Calculated properties

Task: estimate the revPBE result for a sheet of CdHgCl4.
Answer: computed lowest direct bandgap 2.750 eV

Task: estimate the MACE-MPA-0 (machine-learned potential) result for Hf3Zr2N5 (No. 139).
Answer: Hill shear modulus 126.8 GPa, modulus of elasticity (Hill average) 328.5 GPa, elastic stiffness c11 427.7 GPa, elastic stiffness c12 218.4 GPa, elastic stiffness c13 154.0 GPa and elastic stiffness c33 498.0 GPa

Q: What does revPBE give for monoclinic AlNbO4 (C2/m) (+1.2% uniaxial strain along [100])?
A: The mean atomic volume is 12 Å³ per atom.

Q: What does PBE+D3(BJ) give for Mo4S5Se3 (No. 156)?
A: The formation energy from the elements is -0.9 eV atom⁻¹.

Task: estimate the PBE result for Sr2ScNbO6 (P4/mmm).
Answer: compression modulus 148 GPa

Task: estimate the PBEsol result for InFe3O6 (No. 146) (+3% equibiaxial strain in (0001)).
Answer: largest on-site spin moment 3.793 Bohr magnetons and average in-plane stress (tensile positive) 9.530 GPa

Task: estimate the PBE result for HfZrNiGe4 (No. 63).
Answer: mean atomic volume 17 Å³ per atom

Q: What does PBE give for TeMoO6 (No. 11) (remark: doubtful: it includes the strain energy of another functional's geometry)?
A: The formation energy from the elements is -1.0 eV atom⁻¹.